First-principles data

[HSE06] zinc-blende GaP (F-43m), O atom occupying a P lattice site (remark: this method missed its lab check): transition level above valence band (+1/0) = 1.40 eV, transition level below conduction band (+1/0) = 0.86 eV, transition level above valence band (0/-1) = 1.67 eV, transition level below conduction band (0/-1) = 0.59 eV; vs experiment: GaP (F-43m): defect level above the valence band = 1.453 eV (for O, donor, first electron, P site, optical threshold from valence band to 1S(A1), optical absorption threshold), defect level below the conduction band = 0.896 eV (for O, deep donor)
[HSE06] cubic MgO (Fm-3m), Zn interstitial defect (remark: a lower state may be missing; a charge may not be stable; the host's gap may be too narrow; this method missed its lab check): transition level above valence band (+2/+1) = 5.07 eV, transition level below conduction band (+2/+1) = 1.47 eV, transition level above valence band (+1/0) = 5.29 eV, transition level below conduction band (+1/0) = 1.25 eV
[r2SCAN with HSE06 band edges] alpha-Si3N4 (P31c), Fe interstitial defect (remark: a lower state may be missing; less sure for a partly filled d or f shell; the host's gap may be too narrow): transition level above valence band (-2/-3) = 5.27 eV, transition level below conduction band (-2/-3) = 0.86 eV
[HSE06] Si-I, complex formed by substitutional S and a N interstitial defect, total magnetic moment 0 μB for q = +1 and 1 μB for q = 0 (remark: depends on the cell's size): transition level above valence band (+1/0) = 1.11 eV, transition level below conduction band (+1/0) = 0.03 eV
[rev-vdW-DF2] freestanding 1T-SnS2 monolayer with one Li adatom (remark: a shallow level, mostly set by the cell's size; depends on the cell's size; such values missed their lab check): transition level above valence band (+1/0) = 1.10 eV, transition level below conduction band (+1/0) = 0.39 eV, transition level relative to the vacuum level (+1/0) = -5.85 eV
[HSE06] diamond-cubic Ge, complex formed by substitutional As and substitutional P, lowest-energy configuration for each charge state (remark: the pair may not be bound): transition level above valence band (+1/0) = 0.35 eV, pressure coefficient of the transition level's height above the valence band (+1/0) = -7 meV/GPa, pressure coefficient of the transition level's depth below the conduction band (+1/0) = 58 meV/GPa
[DD-r2SCAN] quartz (SiO2) (P3221), Re atom occupying a Si lattice site, total magnetic moment 4 μB for q = -1 and 3 μB for q = -2, metastable configuration at q = -1: transition level above valence band (-1/-2) = 8.31 eV, transition level below conduction band (-1/-2) = 2.27 eV
[r2SCAN] polar orthorhombic HfO2 (Pca21), complex formed by a missing Hf atom and a H interstitial defect, lowest-energy configuration for each charge state (remark: not checked against measurements): transition level above valence band (-1/-3) = 0.82 eV, pressure coefficient of the transition level's height above the valence band (-1/-3) = 8 meV/GPa, pressure coefficient of the transition level's depth below the conduction band (-1/-3) = 3 meV/GPa
[r2SCAN+rVV10] N atom at an interstitial site inside a suspended 1T-SnSe2 monolayer (remark: the same atoms are lower as another defect; such values missed their lab check): transition level above valence band (0/-1) = 0.78 eV, transition level below conduction band (0/-1) = 0.32 eV, transition level relative to the vacuum level (0/-1) = -5.55 eV
[HSE06] 2H-MoS2 (P63/mmc), Gd on Mo's site (remark: not converged with the cell's size; not checked against measurements; 4f levels left out): transition level above valence band (-1/-2) = 0.86 eV, transition level below conduction band (-1/-2) = 0.59 eV
[DD-RSH-CAM] alpha-Ga2O3 (R-3c), Na atom occupying a Ga lattice site (remark: the host's gap may be too wide): transition level above valence band (-1/-2) = 2.29 eV, transition level below conduction band (-1/-2) = 3.60 eV
[r2SCAN+rVV10+SOC] substitutional CO at the Se site in a freestanding InSe monolayer (remark: the same atoms are lower as another defect; such values missed their lab check): transition level above valence band (+1/0) = 0.62 eV, transition level below conduction band (+1/0) = 1.42 eV, transition level relative to the vacuum level (+1/0) = -5.62 eV, transition level above valence band (0/-1) = 1.88 eV, transition level below conduction band (0/-1) = 0.16 eV, transition level relative to the vacuum level (0/-1) = -4.36 eV
[G0W0 from r2SCAN + r2SCAN relaxation energies] ferroelectric orthorhombic ZrO2, Au interstitial defect (remark: a lower state may be missing; spin-orbit coupling matters here, and is left out; less sure for a partly filled d or f shell; the carriers may be the host's own; the host's gap may be too narrow; the guest may have taken a host atom's site; not converged with the cell's size; not checked against measurements): transition level above valence band (+1/-1) = 3.25 eV
[r2SCAN with HSE06 band edges] cubic Y2O3 (Ia-3), interstitial Cu (remark: a lower state may be missing; less sure for a partly filled d or f shell; the carriers may be the host's own; the host's gap may be too narrow): transition level above valence band (+2/+1) = 1.33 eV, transition level below conduction band (+2/+1) = 4.32 eV
[DD-RSH-CAM] triclinic HfZrO4 (P-1), Sb atom occupying a Hf lattice site, ordered alloy (remark: this method missed its lab check): transition level above valence band (+1/-1) = 3.92 eV, transition level below conduction band (+1/-1) = 2.60 eV
[DD-r2SCAN] wurtzite GaN, complex formed by a Li atom occupying a Ga lattice site and an O atom occupying a N lattice site, lowest-energy configuration for each charge state (remark: not checked against measurements): transition level above valence band (+1/0) = 0.43 eV, pressure coefficient of the transition level's height above the valence band (+1/0) = -10 meV/GPa, pressure coefficient of the transition level's depth below the conduction band (+1/0) = 48 meV/GPa